At the r2SCAN+rVV10 level, CaCu in P6₃/mmc shows a Vzz(Ca) of -0.16 ×10²¹ V/m², a quadrupole asymmetry parameter for calcium of 0.00, a Ca NQCC (absolute value) of 0.155 MHz and a highest pure quadrupole resonance frequency of calcium of 0.033 MHz.